Calculated properties

Nb3TeBrCl6 (P3m1) | r2SCAN+rVV10 | net spin moment 0.00 μB/atom